Benchmark for MgLa2Pd2 (P4/mbm)

Lattice constant c: measured: 4.075 Å (Mo2FeB2 type) | calculated: DFT (r2SCAN) 4.022 Å
Lattice constant a: measured: 7.821 Å (Mo2FeB2 type) | calculated: DFT (r2SCAN) 7.896 Å